First-principles data

SrRuO3 in I4/mcm (-2.4% uniaxial strain along [100]) was studied in DFT (PBEsol), where its magnetic moment equals 0.32 μB per atom. In the lab, unstrained SrRuO3 (orthorhombic perovskite, Pnma) shows a saturation moment per atom of 0.28 μB.

Cs4Fe3HgF12 in R-3m was studied in DFT (r2SCAN), where its magnetic moment equals 0.64 μB per atom.

MnPS3 in C2/m (-4.5% uniaxial strain along [100]) was studied in rev-vdW-DF2, where its magnetic moment equals 0.00 μB per atom.

Within DFT (r2SCAN), PVO4 in Cmmm (+2.4% biaxial strain in the (001) plane, other dimensions held) is found to have a magnetic moment of 0.00 μB per atom.

CuPt5Mn6 in Pmmm (biaxial ε∥ = -0.8%, (010) plane) was studied in DFT (PBE), where its magnetic moment equals 2.12 μB per atom.

MnRuCo2Pb2 in P-3m1 (+1.5% uniaxial strain along [1-100]) was studied in DFT (PBE), where its magnetic moment equals 0.94 μB per atom.

Within RPBE, CuVOSe in Pmm2 is found to have a magnetic moment of 0.45 μB per atom.

CrLaTeO6 in P-31m was studied in SCAN, where its magnetic moment equals 0.26 μB per atom.